Simulation summary

formula & symmetry & case & measured & functional & remark & result \\
\hline
GeSi₂Sn & Ama2 & neutral V_Si center (next to 1 Ge and 3 Si), supercell of 32 atoms & - & r2SCAN meta-GGA & doubtful: a label or description may not fit the structure that was computed & mean outward relaxation of the nearest neighbours around the defect -0.622 Å \\
3R-AgGaO₂ & - & Sc_Ga center, 1 of 7 replaced & - & r2SCAN meta-GGA & - & a 3.013 Å; unit-cell edge length c 18.64 Å; average distance from the dopant site to its 6 nearest neighbors 2.097 Å; volume change per atom 2.070 % \\
Sm2Ti2O5S2 & I4/mmm & - & - & HSE06 hybrid DFT & - & highest spin magnetic moment among all atomic sites 4.936 μB \\
(112̄0)-oriented PdScSi surface & P6̄m2 & 4.2-Å-thick slab & - & r²SCAN+SOC & - & WF 4.07 eV \\
(010)-oriented O₄WZn surface & P2₁/c & 7.0-Å-thick slab & - & HISS & - & calculated minimum direct band gap 4.336 eV \\
BaCuOS & Pmmm & - & - & r2SCAN meta-GGA & - & atomic volume 20.1 Å3/atom \\
(112̄0)-oriented CuGaSr₂ surface & R3m & 6.5-Å-thick slab & - & WC & - & near-Fermi-level density of states (DOS, window half-width ≈ 0.2 eV) 0.769 states/eV per atom \\
(100)-oriented AgCl surface & P4₂/mnm & 3.5-Å-thick slab & AgCl (Fm-3m): ionisation energy = 6 eV (photoemission threshold) & PBEsol+D3(BJ) & - & VBM depth below vacuum 5.54 eV \\
RaCd2P2 & P-3m1 & Ge substituting for P, 1 in 12 & - & rSCAN & doubtful: the moment doesn't fit the electron count, so bands are partly filled on this k-mesh & total magnetization of the cell 0.553 μB; highest spin magnetic moment among all atomic sites 0.080 μB \\
In2S & P31m & (10-10) surface, 22.8 Å film & - & r2SCAN meta-GGA & - & surface energy σ 0.28 J/m^2 \\
Ti₄W & P2₁/m & - & - & EAM (force field) & without LO-TO splitting & maximum zone-center phonon frequency (no LO-TO splitting) 302 1/cm \\
(100)-oriented Mg₂SSe surface & Pmmn & 9.4-Å-thick slab & - & PET-OMAD-S (machine-learned potential) & - & surface energy σ 0.91 J/m^2 \\
Nb3MoN4 & P-6m2 & - & - & GGA-PBEsol & - & formation energy from the elements -1.10 eV/atom \\
Ba₃O₉W₂ & R3̄c & Cs_Ba center, 1 of 6 replaced & - & r2SCAN meta-GGA & - & total magnetization of the cell 1 μB; highest spin magnetic moment among all atomic sites 0.670 μB \\
(010)-oriented Al₅CoCu₂Ru surface & Imm2 & 12.3-Å-thick slab & - & r2SCAN meta-GGA & - & near-Fermi-level density of states (DOS, window half-width ≈ 0.2 eV) 0.456 states/eV per atom; spin polarisation in the vicinity of the Fermi level -7.56 %; highest spin magnetic moment among all atomic sites 1.609 μB \\
MnCo3Ga4 & P4/mmm & Fe substituting for Co (8-fold site), 1 in 12 & - & r2SCAN meta-GGA & doubtful & near-Fermi-level density of states (DOS, window half-width ≈ 0.4 eV) 0.443 states/eV per atom; spin polarisation in the vicinity of the Fermi level -12.36 %; total magnetization of the cell 8.403 μB; highest spin magnetic moment among all atomic sites 3.301 μB \\